DFT results

Within PBE0-D3(BJ), the gas-phase reaction Zr(NMe2)3(SH) → Zr(NMe2)3 + SH is found to have a r(Zr-S), leaving ligand, reactant geometry of 2.513 angstrom, a total bond order to the leaving ligand (Wiberg-Mayer analysis) of 0.84, a relaxed bond stiffness (inverse compliance) of the bond being cleaved of 151 N/m, a QTAIM charge of the leaving ligand in the reactant of -0.66 e and a vertical electronic dissociation energy (unrelaxed fragments) of 420 kJ/mol.
The close-packed A-step edge (square microfacet) on the (111) face of nickel disilicide (fluorite structure, unreconstructed, terrace ending in a whole Si-Ni-Si layer, one layer high, from the vicinal (223) surface with terraces 15.4 Å wide, third lowest-energy edge termination in PBEsol at midway chemical potentials, whose least coordinated atom is Ni with 4 neighbours, with 1 fewer Si atom per period than the crystal and its terraces would have) was studied in LDA on rescaled PBEsol geometries (remark: the same calculation in r2SCAN+rVV10 missed its lab check), where its step formation energy per period at chemical potentials midway between the elemental limits equals 1131 meV, its E_step per unit length (μ midway between the pure-element limits) equals 298.2 meV/Å, its E_step per period (Ni-rich, μ_Ni = μ of pure Ni) equals 786 meV and its E_step per period (Si-rich, μ_Si = μ of pure Si) equals 1476 meV.
a free-standing (011) film of 8 cation layers cut from polar orthorhombic (Pca21) Hf0.5Zr0.5O2 (polar axis c, Hf and Zr in alternate planes, with 3 HCl taken up on each face per 37 Å² cell) was studied in r2SCAN+rVV10 (remark: not checked against measurements; it may have no barrier to the lower form; only metastable), where its avg. bond length (cation layer no. 1 from the +P surface) equals 2.193 angstrom, its avg. bond length (cation layer no. 2 from the +P surface) equals 2.157 angstrom, its avg. bond length (cation layer no. 3 from the +P surface) equals 2.126 angstrom, its avg. bond length (cation layer no. 4 from the +P surface) equals 2.125 angstrom, its avg. bond length (cation layer no. 5 from the +P surface) equals 2.123 angstrom and its avg. bond length (cation layer no. 6 from the +P surface) equals 2.128 angstrom.
Within r2SCAN+rVV10, anatase TiO₂(101) with 3.4 HCl per nm² adsorbed on the clean surface (1.16 nm² cell) (remark: from a provisional projection) is found to have a mean ICOHP for H-O pairs where the added H binds to 1 O of -9.22 eV and an average H–O ICOBI of added H atoms coordinated to 1 O of 0.76.